DFT results

Task: estimate the scalar-relativistic ωB97M-V result for an isolated system of one neutral carbon atom and one neutral palladium atom (different orbitals for different spins, lowest state found) (remark: unlike r2SCAN's).
Answer: net number of unpaired electrons at 0.6 Å 0.00

Q: What does TASK on r2SCAN geometries give for GaAs (space group F-43m) doped with 8.1×10²⁰ cm⁻³ Sn occupying 3.7% of the Ga sublattice (regularly spaced neutral dopants, constrained to the pristine r2SCAN cell, no SO coupling) (remark: not checked against measurements)?
A: The L-valley offset from the conduction band edge in the undoped material is 0.337 eV and the change in L-valley energy upon doping, measured from the conduction band edge is 0.013 eV.

Q: What does LDA give for Ca/W co-substituted ZrO2 (monoclinic, P21/c) with cation fractions of 6.25% and 6.25%, respectively (stress-free, Zr28Ca2W2O64 SQS supercell, one configuration) (remark: not checked against measurements)?
A: The ε_∞ (mean) is 5.39.

Task: estimate the PBE0-D3(BJ)//ωB97X-D3(BJ) result for gaseous Ir(acac)2 (name: bis(acetylacetonato)iridium) (remark: not checked against measurements; an electronic state is unsure).
Answer: AIE 6.74 eV

Q: What does rev-vdW-DF2//r2SCAN+rVV10 give for the reaction H2S(g) → S(surface) + H2(g) on Ru(0001) + 5.3 S/nm² (adsorbed on the bare surface) (0.76 nm² supercell) (remark: r2SCAN+rVV10 missed its lab check)?
A: The mean differential reaction energy over the range from zero to this coverage is -2.55 eV.

Task: estimate the HSE06 result for wurtzite-structure GaN containing 12.5 at.% zinc and 12.5 at.% tin relative to total cations (stress-free, Ga36Zn6Sn6N48 SQS supercell, one configuration) (remark: not checked against measurements).
Answer: k_t² 2.1 %

Task: estimate the RPBE result for an isolated Co adatom on O-terminated TiN(111) (a full O monolayer in place of the next N layer) (remark: the same calculation in r2SCAN+rVV10 missed its lab check on metal adatoms; an idealized termination).
Answer: adatom adsorption energy, E_ads = E(slab+atom) − E(slab) − E(atom) -2.074 eV

Q: What does B3LYP-D4/C-PCM with no outer waters give for [Ge(C6H4O2)2(H2O)2](aq) (octahedral, singlet, ligand bound by 4 phenolic O; ligand, in any protonation state: catecholate)?
A: The shortest bond length from Ge to the ligand's phenolic O is 1.852 Å, the longest bond length from Ge to the ligand's phenolic O is 1.863 Å, the shortest Ge–O(water) distance is 2.081 Å and the greatest germanium–oxygen bond length to an aqua ligand is 2.086 Å.

Q: What does r²SCAN give for AlN, layered hexagonal, buckling suppressed by constraint, In dopant on 50% of cation sites (stress-free, Al24In24N48 SQS supercell, one configuration) (remark: not checked against measurements)?
A: The E − E_wz is 344.9 meV per formula unit.

Task: estimate the HSE06 on r2SCAN geometries result for an O atom (bonded to 2 In and 1 Ga; 3.92 Å from the defect) at interstitial H (charge -1; as H on metal; nearest metals Ga at 1.6 Å, In at 1.9 Å, Ga at 2.7 Å, In at 2.9 Å and Ga at 3.0 Å) in amorphous indium-gallium oxide (1:1 In:Ga) (remark: such values missed their lab check; a learned potential made the glass; usually not the lowest form at this charge).
Answer: ¹⁷O QCC (C_Q) 3.31 MHz

Q: What does PBE0-D3(BJ)/SMD//B3LYP-D4 with no outer waters give for the aqueous conversion of [In(HSO4)(H2O)5]²⁺ (octahedral, singlet, ligand bound by 1 sulfuryl O, protonated at sulfuryl O) to [In(HSO4)(H2O)6]²⁺ (capped trigonal prismatic, singlet, ligand bound by 1 sulfuryl O, protonated at sulfuryl O) (balanced by liquid water; ligand, in any protonation state: sulfate) (remark: not checked against measurements)?
A: The standard Gibbs energy change at 25 °C is 22.3 kJ mol⁻¹.

Q: What does r²SCAN give for wolfram [Im-3m, no. 229] (under (110)[1-11] shear, all other stress components relaxed)?
A: The E_strain at shear strain γ = 21% is 275.9 meV per atom.

Task: estimate the transition-state theory on rev-vdW-DF2//r2SCAN+rVV10 (no better than guessing on published processes) result for the initial uptake of bis(ethylbenzene)molybdenum after the inhibitor acetylacetone (enol) (100 Pa; a full layer wherever it stays) on bare Mo(110) vs. amorphous Si3N4, NH2 and NH densities 4.3 and 4.3 nm⁻² (under 10 Pa of precursor) (remark: this method missed its lab check on sticking probabilities; first steps on ideal surfaces, not a film's selectivity; one patch of a glass that a learned potential made; the slab has a lower form; this approach missed its lab check on selectivity; uptake on Mo(110) is rough; uptake on Si3N4 is rough).
Answer: base-10 logarithm of the uptake rate on Mo(110) relative to Si3N4 at 150 °C -3.2, base-10 logarithm of the uptake rate on Mo(110) relative to Si3N4 at 250 °C -1.7 and base-10 logarithm of the uptake rate on Mo(110) relative to Si3N4 at 350 °C -0.8

Q: What does r2SCAN+rVV10 give for SrSnO3 perovskite (coherently strained (111) film, biaxial ε_∥ = -2%, P21/c symmetry) (remark: not checked against measurements)?
A: The CN_eff(Sn) is 6, the maximum displacement of tin atoms from their ideal sites is 0.00 Å and the maximum displacement of oxygen atoms from their ideal sites is 0.43 Å.

Q: What does harmonic transition-state theory on rev-vdW-DF2 give for the surface reaction CH3C(CH)CH2(a) → CH3C(CH)CH(a) + H(a) on the Si termination of hexagonal MoSi2(10-11) (remark: this method missed its lab check on barriers)?
A: The log10 of the forward rate constant in s⁻¹ at 200 °C is 7.6, the log10 of the forward rate constant in s⁻¹ at 300 °C is 8.5, the log10 of the forward rate constant in s⁻¹ at 400 °C is 9.2 and the log10 of the backward rate constant in site⁻¹ s⁻¹ at 300 °C and unit coverages is 3.8.

Task: estimate the transition-state theory on HSE06-D3(BJ)//r2SCAN+rVV10 result for the reaction C5HF6O2* + H* → Hhfac at a full inhibitor layer of hexafluoroacetylacetone (enol) (bound by Hhfac + NH2* → C5HO2F6* + NH3; 1.7 per nm²) on amorphous Si3N4 with 4.3×10¹⁴ cm⁻² NH2 and 4.3×10¹⁴ cm⁻² NH (surface cell area 1.16 nm²) (remark: r2SCAN+rVV10 missed its lab check on layers' densities and losses; its edge-sharing tetrahedra may be unusually reactive; one patch of a glass that a learned potential made; the slab has a lower form).
Answer: Arrhenius activation energy in the forward direction at 250 °C 3.81 eV, log10 of the forward reaction rate constant in s⁻¹, T = 250 °C -23.4, log10 of the rate constant of the reverse reaction in s⁻¹ at 250 °C 8.6, E_a,des of the gaseous product at 250 °C (Arrhenius) 0.58 eV and 250 °C desorption rate constant of the gaseous product, as log10(k/s⁻¹) 12.0

Q: What does LDA give for rock salt Al0.67Sc0.33N with Hf on 6.25% of the cation sites and compensating vacancies on 2.08% of the cation sites (stress-free, one quasi-random Al28Sc16Hf3N48 cell) (remark: the same calculation in r2SCAN+rVV10 missed its lab check)?
A: The E − E_wz is -35.5 meV per formula unit.

Q: What does r2SCAN + a Boltzmann size-effect model give for elemental magnesium [I4/mmm, no. 139] (monocrystalline with (001) top facet, current flow in the plane of that facet and normal to [100], zero surface specularity) (remark: not checked against measurements; in this method it relaxed into a higher symmetry; the lattice has imaginary phonons at 295 K in one or more functionals)?
A: The square-wire resistivity at 295 K and 5 nm linewidth is 18.9 μΩ·cm, the square-wire resistivity at 295 K and 10 nm linewidth is 11.1 μΩ·cm and the square-wire resistivity at 295 K and 20 nm linewidth is 7.16 μΩ·cm.

Task: estimate the r²SCAN result for a Sn_Hf center in m-hafnium(IV) oxide (charge -2, atom: O with 3 Hf at 2.10 to 2.16 Å and 1 Sn at 2.60 Å, 2.6 Å from the defect).
Answer: ground-state partial charge on oxygen from Bader analysis -1.34 e and Bader charge difference Δq of O (defective minus pristine crystal) 0.01 e

Q: What does ωB97X-D3(BJ) give for gaseous RhH2F (name: fluorodihydridorhodium) (remark: a species has a lower, rearranged form)?
A: The distance from the rhodium centre to a ligand hydrogen atom is 1.501 Å, the Rh–F distance is 1.858 Å, the F–Rh–H angle is 98 deg and the bond angle ∠(H–Rh–H) is 82 deg.

Task: estimate the B2GP-PLYP-D3(BJ)//ωB97X-D3(BJ) result for the gas-phase DEA pathway from Ta(SH)3 to the fragment anion SH⁻ and its neutral counterpart Ta(SH)2 (remark: not checked against measurements; a ground state's spin is unsure; spin-contaminated; the neutral has a lower form).
Answer: reaction threshold energy from thermochemistry at 0 K 1.83 eV

Q: What does r²SCAN give for a Ga atom (bonded to 4 O; 3.23 Å from the defect) at interstitial H (charge -1; as H on metal; nearest metals Zn at 1.7 Å, Zn at 2.0 Å, Zn at 2.2 Å, Zn at 3.0 Å and Ga at 3.2 Å) in amorphous gallium-zinc oxide (1:5 Ga:Zn) (remark: such values missed their lab check; a learned potential made the glass; usually not the lowest form at this charge)?
A: The ⁷¹Ga NMR quadrupolar coupling parameter C_Q is 15.3 MHz and the η_Q is 0.20.

Task: estimate the ωB97M-V//ωB97X-D3(BJ) result for the gas-phase dissociative electron attachment e⁻ + HfCp2(OMe) → HfCp2⁻ + OCH3 (remark: not checked against measurements).
Answer: reaction threshold energy from thermochemistry at 0 K 4.97 eV

Task: estimate the scalar-relativistic PBE0 result for an isolated system of one neutral argon atom and one neutral indium atom (lowest-energy state found, with respect to the isolated atoms) (remark: not checked against measurements).
Answer: E_int at R = 0.6 Å 938.5 eV, E_int at R = 0.7 Å 555.3 eV, E_int at R = 0.8 Å 336.1 eV, E_int at R = 0.9 Å 213.2 eV, E_int at R = 1 Å 141.2 eV and E_int at R = 1.1 Å 96.21 eV

Task: estimate the ωB97X-D3(BJ) result for the gas-phase reaction Si(OCH3)3(CH2CH2CH3) + cyclo[OSiH2OSiH2OSiH2OSiH2] → Si(OCH3)2(CH2CH2CH3)(OSiH2OSiH2OSiH2OSiH2OCH3) (second reactant: a molecular model of a siloxane ring of four Si; surface modeled: silica).
Answer: Hirshfeld charge on the less positive Si at the reaction site in the product 0.44 e and Hirshfeld charge on the more positive Si at the reaction site in the product 0.53 e

Q: What does r²SCAN give for F diffusion along the Σ3(111)[1-10] symmetric tilt GB in bcc Mo (remark: this method missed its lab check)?
A: The diffusion activation energy along [1-10], including any defect formation is 0.81 eV, the diffusion activation energy along [11-2], including any defect formation is 0.81 eV, the change in diffusion activation energy from bulk to boundary (direction of lowest activation energy) is 0.24 eV and the activation energy of the triple product sδD_gb minus that of bulk diffusion (easiest direction) is -2.19 eV.

Task: estimate the PBEsol (partly with r2SCAN force constants) + T-matrix and Boltzmann transport result for a B_i center in cubic diamond (carbon) ([defect] = 1×10²⁰ cm⁻³, q = +1, ignoring scattering from mobile carriers) (remark: the same calculation in r2SCAN missed its lab check on dopants that give free carriers; from a small supercell, whose images affect the defect strongly).
Answer: mean defect scattering rate of 4 THz phonons 5.4 ns⁻¹, mean defect scattering rate of 6 THz phonons 68 ns⁻¹, mean defect scattering rate of 8 THz phonons 330 ns⁻¹, mean defect scattering rate of 12 THz phonons 250 ns⁻¹, mean defect scattering rate of 16 THz phonons 160 ns⁻¹ and mean defect scattering rate of 24 THz phonons 98 ns⁻¹

Task: estimate the HSE06 on r2SCAN geometries result for an O atom (bonded to 3 In and 1 Zn; 2.59 Å from the defect) at an O vacancy holding two H (charge 0; as two H on metals; the missing O was bonded to 2 In and 2 Zn; nearest metals Zn at 1.9 Å, In at 2.2 Å, Zn at 2.5 Å, In at 2.5 Å and Zn at 3.0 Å) in amorphous In-Ga-Zn oxide (In:Ga:Zn = 3:1:1) (remark: such values missed their lab check; a learned potential made the glass).
Answer: ¹⁷O QCC (C_Q) -2.35 MHz

Q: What does rev-vdW-DF2//r2SCAN+rVV10 give for aniline adsorbed on hydroxylated wurtzite ZnO(0001), with 5.6 bridging OH per nm² (molecular adsorption, coverage 0.92 nm⁻²) (remark: not checked against measurements; the slab has an unscreened polarization field; a bond of the surface opens)?
A: The adsorption energy, defined as E(adsorbate/surface) − E(surface) − E(free adsorbate) is -1.34 eV.

Q: What does r2SCAN+rVV10 give for a free-standing (010) film of 6 cation layers cut from polar orthorhombic (Pca21) ZrO2 (polar axis c, with 1 × (O added as a peroxide) on each face per 27 Å² cell) (remark: not checked against measurements)?
A: The average metal–oxygen bond distance for surface O bonded to 2 cations is 2.04 Å, the average q_Bader of surface O bound to 2 cations is -1.25 e, the average metal–oxygen bond distance for surface O bonded to 3 cations is 2.13 Å, the average q_Bader of surface O bound to 3 cations is -1.33 e, the average metal–oxygen bond distance for surface O bonded to 4 cations is 2.21 Å and the average q_Bader of surface O bound to 4 cations is -1.35 e.

Q: What does r2SCAN+rVV10 give for a cluster of 5 Zn atoms on the bare (0001) surface of α-Al2O3 (most stable configuration found, no reaction with the surface) (remark: this method missed its lab check; the flat form isn't level)?
A: The average adatom–adatom binding energy per atom of the cluster, isolated-adatom reference (positive = attractive) is 0.60 eV, the binding energy of one atom to the rest of the adsorbed cluster, relative to an isolated adatom (positive if bound) is 1.11 eV, the formation energy per atom with respect to bulk metal is 0.70 eV, the per-atom atomisation energy of the adsorbed cluster into gas-phase atoms, leaving the clean slab is 0.98 eV and the dissociation energy into adsorbed 3-atom and 2-atom clusters is 1.38 eV.

Task: estimate the HSE06 result for Ti interstitial within a freestanding 2H-MoSe2 monolayer (remark: the same atoms are lower as another defect; not checked against measurements).
Answer: binding energy of the free neutral atom to the sheet (positive if bound) 1.83 eV